crystal; case; method; p-orbital spin population in the atom's PAW sphere [electrons]
α-quartz SiO2; pair made of an aluminum atom occupying a silicon lattice site and a nitrogen atom occupying an oxygen lattice site, charge +1, spin 1/2, about C1 symmetry, nucleus: O with 2 Si at 1.59 to 1.63 Å, 2.73 Å from the atom with the most spin; HSE06 hybrid DFT; 0.017